alpha-GeTe, lanthanum substituting for germanium (La_Ge); DD-RSH-CAM; distance from the La atom to its nearest neighbour, Te (charge +1) 3.15 Å; displacement of the La atom from the lattice site (charge +1) 0.33 Å